Computed values

Within r²SCAN on r²SCAN+rVV10 geometries, the adsorbed product of the step C5H5* → C5H4* + H* (earlier: Cp is adsorbed alone) on uncovered (110) face of molybdenum (surface coverage 0.89 nm⁻²) (remark: the product may have lower forms) is found to have a work function Φ of the adsorbate/substrate system of 4.09 eV.
gaseous CrO2Me (name: methyldioxochromium) was studied in ωB97M-V//ωB97X-D3(BJ) (remark: not checked against measurements), where its adiabatic electron affinity (EA_a) equals 2.95 eV.
Within LAK + Boltzmann transport with a constant relaxation time, CaPtGe [Pnma, #62] (at the r2SCAN equilibrium geometry, lattice constants ordered b < a < c) (remark: the same calculation in r2SCAN missed its lab check on Hall coefficients for a constant mean free path; a component's sign depends on the scattering that is assumed) is found to have an ordinary Hall coefficient for B ∥ a and ω$_{cτ}$ ≪ 1 at 295 K (R$_{H}$ < 0 for electrons) of 5.69 ×10⁻¹⁰ m³/C, an ordinary Hall coefficient R$_{0}$ at 295 K in a weak field parallel to b (negative for electron-like carriers) of -0.921 ×10⁻¹⁰ m³/C, a normal Hall coefficient at 295 K in a weak magnetic field parallel to c (negative for n-type conduction) of 0.407 ×10⁻¹⁰ m³/C and a directional mean of the ordinary Hall coefficient for ω$_{cτ}$ ≪ 1 at 295 K (R$_{H}$ < 0 for electrons) of 1.73 ×10⁻¹⁰ m³/C.
Within ωB97M-V//r²SCAN+rVV10, the reaction Zr* + 4 F* + HI(g) → Zr vacancy + ZrF3I(g) + HF(g) at a top Zr atom (originally bonded to 6 F) on (-111) surface of β-ZrF$_{4}$ (simulation cell with a 1.80 nm² cross-section parallel to the surface) (remark: r2SCAN+rVV10 missed its lab check on which materials etch) is found to have an overall reaction energy per atom removed of 3.09 eV.
C_Si at a single Shockley stacking fault (1SSF) of type (3,1) on (0001) in SiC [P6$_{3}$mc, #186] (4H, Zhdanov sequence towards the Si face, q = 0) was studied in r²SCAN (VASP) (remark: not checked against measurements), where its E$_{seg}$ (site nearest the SF plane vs. bulk k site, negative = bound) equals 0.017 eV and its ΔE$_{seg}$ (most stable site near the fault vs. bulk cubic site, < 0 if bound) equals -0.009 eV.
Interstitial Fe in FeSi-type RuSi [P213] was studied in r²SCAN with HSE06 band edges (remark: an unsure finite-size correction; a lower state may be missing; a charge may not be stable; such peaks were too low in GaN; this method missed its lab check on levels), where its peak emission energy E$_{em}$ for electron capture at charge +1 (if radiative) equals 0.33 eV.
the junction of face-centered cubic copper (111) and hexagonal close-packed ruthenium (0001) (most stable of 3 small trial structures, stack order bottom-up, domain matching of 13:12 surface cells, strains within 1.4%, 16° in-plane rotation between close-packed directions, random site exchange of ~25% of atoms between the two interfacial planes) was studied in LAK + Landauer transport (remark: the same calculation in r2SCAN missed its lab check on sharp joins of pure metals; the mixing is imposed, and needn't be stable), where its areal resistance equals 0.813 fΩ m², its mean electron reflection probability for incidence from the lower Cu equals 42.0 %, its mean electron reflectivity seen from the upper Ru equals 62.8 % and its G/A (Landauer) equals 0.6451 ×10¹⁵ S/m².
Within RPBE//rev-vdW-DF2, the ScSi(010) surface reaction cyclo[C(CH$_{3}$)(SiH$_{3}$)CHCHCHCH](ad) → cyclo[C(CH$_{3}$)(SiH$_{2}$)CHCHCHCH](ad) + H(ad) (Sc/Si-terminated, axis convention c < a < b) (remark: the program warned about an electronic state; it probably has a faster way to split) is found to have a reaction barrier measured from the adsorbed reactant of 0.30 eV and a transition-state energy referenced to the vapour-phase reactant of -0.44 eV.
Within r²SCAN-D4//ωB97X-D3(BJ), dissociative electron attachment to gas-phase Al(SiCl$_{3}$)Cl$_{2}$ yielding Al(SiCl$_{3}$)Cl⁻ + Cl (remark: not checked against measurements) is found to have a thermodynamic threshold (T = 0 K) of 2.38 eV.
Within RPBE on r²SCAN+rVV10 geometries, a shorted capacitor of monoclinic (P21/c) ZrO2 (001) between Si-ended CoSi2(001) electrodes (8 cation planes thick, clamped to the polar phase's lattice, twofold axis a along the polar phase's long axis, fluorite-type CoSi2 strained to fit the film, abrupt single-domain model) (remark: not checked against measurements) is found to have a total energy referenced to the corresponding polar-phase capacitor of -75 meV per formula unit and a part of the energy relative to the polar capacitor that comes from the two interfaces and the field of -0.04 J/m².
The reaction SiMe3(NMe2) → SiMe3* + NMe2* (dissociative adsorption) on bare Ag(111) (1.15 nm² cell) was studied in rev-vdW-DF2//r²SCAN+rVV10 (remark: not checked against measurements), where its energy of adsorption before reaction, with negative values for bound states equals -0.63 eV and its ΔE$_{rxn}$ from the separated reactants to the product equals 0.85 eV.
Within LAK, Al in place of Hf in a stack of (001) monoclinic HfO$_{2}$ between (111) TiN electrodes (interface 1, m-HfO$_{2}$ side, 3.1 Å from the electrode's surface plane, site bonded to 6 O, 6.3×10¹³ /cm²) (remark: one site in one model; not checked against measurements) is found to have a formation energy at the electrode's Fermi level, against fcc Al and hcp Hf of 1.00 eV.
the gas-phase dissociation ZnMe2(NCMe) → ZnMe2 + MeCN (NCMe: acetonitrile) was studied in PBE0-D3(BJ)//ωB97X-D3(BJ) (remark: not checked against measurements), where its BDE at 0 K equals 0.15 eV.
Ru [P6$_{3}$/mmc, #194] ((0001)[1-100] shear at a constant hydrostatic pressure of 4 GPa, other stress components relaxed, stress and strain relative to the hydrostatic state) was studied in r²SCAN, where its enthalpy of deformation (17.5% strain in shear) equals 183.2 meV/atom.
Within DD-PBE0 on HSE06 geometries, In$_\text{Hf}$ in m-HfO$_{2}$ (charge +1, spin 1, about C1 symmetry, nucleus: Hf with 7 O at 2.04 to 2.20 Å, 2.14 Å from the atom with the most spin) (remark: a lower, rearranged state exists; the isotropic part lacks core polarization) is found to have an A$_{iso}$(¹⁷⁷Hf) of -9.20 MHz and a dipolar ¹⁷⁷Hf hyperfine coupling constant T (A∥ = a$_{iso}$ + 2T) of -0.35 MHz.
Within LC-ωPBE-D3(BJ)/SMD//B3LYP-D4, the scission of the Si-N bond of Si(NH$_{2}$)$_{3}$-NH$_{2}$ (a Si3N4 model cluster) by OH⁻ in aqueous solution (3 extra explicit H2O, [etchant] = 1 M, associative pathway) (remark: this method missed its lab check) is found to have a complexation free energy at 25 °C (reactant complex minus separated reactants) of 33.1 kJ/mol, a ΔG‡(TS1) vs. separated reactants (Si–O formation, 25 °C) of 77.3 kJ/mol, a relative Gibbs energy of intermediate 1 (adduct, 25 °C, separated reactants = 0) of 51.5 kJ/mol, a G$_{rel}$ of the 2nd TS (H transfer, 25 °C, reference: reactants at infinite separation) of 47.4 kJ/mol, a Gibbs free energy of the second intermediate (adduct) relative to the separated reactants at 25 °C of 34.1 kJ/mol and a Gibbs free energy change from the separated reactants to the product complex at 25 °C of -29.6 kJ/mol.